With HSE06, we obtain for BeSiAs2 in Pmn2_1 a calculated electronic band gap of 1.0 eV. Calculations on a (100)-oriented surface of BaBiS2F in P4/nmm (6.3 Å thin film) with HSE06 yield a calculated electronic band gap of 0.5 eV. With PBEsol, we obtain for the (010) surface of MgZrNi2 in Amm2 (8.4 Å film) a calculated electronic band gap of 0.0 eV. Calculations on a (110)-oriented surface of TiVMoPt in F-43m (6.5 Å thin film) with PBEsol yield a calculated electronic band gap of 0.0 eV. With PBEsol, we obtain for a (110)-oriented surface of ScPt5Zn4 in P4/mmm (8.2 Å thin film) a calculated electronic band gap of 0.0 eV. Calculations on TiRuCoAl in F-43m with r²SCAN+rVV10 yield a calculated electronic band gap of 0.2 eV. With LDA, we obtain for Rb3TaSe3Te in Cmc2_1 a calculated electronic band gap of 1.8 eV. Calculations on a (110)-oriented surface of CoTi2Se4 in C2/m (10.0 Å thin film) with r2SCAN yield a calculated electronic band gap of 0.0 eV.